- GaNbO4 (F-43m), +1.5% uniaxial strain along [110]: N12 (remark: without LO-TO splitting) highest zone-center phonon 1018 cm-1
- trigonal Ga3InTe3S (P3m1, #156), at 2 GPa: HSE06+D3 (remark: without LO-TO splitting) highest zone-center phonon 303 cm-1
- tetragonal RuSrP (P4/nmm, #129), -1.6% biaxial strain in the (001) plane: DFT (PBEsol) (remark: without LO-TO splitting) highest zone-center phonon 378 cm-1
- monoclinic PbNa2K2O4 (C2/m, #12): MACE-MPA-0 (machine-learned potential) (remark: without LO-TO splitting) highest zone-center phonon 453 cm-1
- hexagonal InCu2Sn3 (P-6m2, #187): DFT (PBEsol) (remark: without LO-TO splitting) highest zone-center phonon 180 cm-1
- CaPtSiGe2 (I4mm): PET-OMat-S (machine-learned potential) (remark: without LO-TO splitting) highest zone-center phonon 380 cm-1
- rhombohedral In7NAs6 (R3m, #160): DFT (PBEsol) (remark: without LO-TO splitting) highest zone-center phonon 484 cm-1
- trigonal ZnBa2F6 (P-3m1, #164), -0.75% uniaxial strain along [0001]: DFT (PBEsol) (remark: without LO-TO splitting) highest zone-center phonon 446 cm-1
- tetragonal Zn2MgBeS4 (P-42m, #111), -1.5% biaxial strain in the (100) plane: DFT (PBEsol) (remark: without LO-TO splitting) highest zone-center phonon 513 cm-1
- rhombohedral SnGe2Si7 (R3m, #160): PET-OMat-S (machine-learned potential) (remark: without LO-TO splitting) highest zone-center phonon 486 cm-1
- monoclinic Mg8SeSTe6 (Pm, #6), +1% uniaxial strain along [010]: PET-MAD-S 1.6+D3(BJ) (machine-learned potential) (remark: without LO-TO splitting) highest zone-center phonon 326 cm-1
- cubic BiCo4Mn4Sb3 (P-43m, #215): DFT (PBEsol) (remark: without LO-TO splitting) highest zone-center phonon 260 cm-1
- monoclinic MgCaSrTe3 (C2/c, #15): PET-OMat-S (machine-learned potential) (remark: without LO-TO splitting) highest zone-center phonon 212 cm-1
- monoclinic IrAlLi2O4 (P2/m, #10), +1% biaxial strain in the (100) plane: r2SCAN meta-GGA (remark: without LO-TO splitting) highest zone-center phonon 614 cm-1
- tetragonal CuPt2Sc (I4/mmm, #139): PET-MAD-S 1.6 (machine-learned potential) (remark: without LO-TO splitting) highest zone-center phonon 245 cm-1
- tetragonal AgRbGe2 (P4/mmm, #123): DFT (PBEsol) (remark: without LO-TO splitting) highest zone-center phonon 408 cm-1
- V2Pd (P4/nmm): PET-OMat-S (machine-learned potential) (remark: without LO-TO splitting) highest zone-center phonon 307 cm-1
- tetragonal NiCs2Br5 (I4mm, #107): SevenNet-l3i5 (machine-learned potential) (remark: without LO-TO splitting) highest zone-center phonon 213 cm-1
- rhombohedral Cd2Sn2SSe3 (R3m, #160): DFT (PBEsol) (remark: without LO-TO splitting) highest zone-center phonon 206 cm-1
- monoclinic Zr3N4 (C2/m, #12): DFT (PBEsol) (remark: without LO-TO splitting) highest zone-center phonon 726 cm-1
- orthorhombic PtK2P2 (Cmcm, #63): MACE-MPA-0+D3(BJ) (machine-learned potential) (remark: doubtful: it relaxed to a cell whose proportions differ from the given one's by over 8%; without LO-TO splitting) highest zone-center phonon 430 cm-1
- Cu3Sn (P63/mmc), -1% biaxial strain in the (0001) plane: DFT (PBEsol) (remark: without LO-TO splitting) highest zone-center phonon 227 cm-1
- rhombohedral SnCd3SeTe3 (R3m, #160), on the lattice of Cd3ZnSeTe3: r2SCAN meta-GGA (remark: without LO-TO splitting) highest zone-center phonon 183 cm-1
- orthorhombic CdHg4Se2Te3 (Imm2, #44): Stillinger-Weber (force field) (remark: without LO-TO splitting) highest zone-center phonon 229 cm-1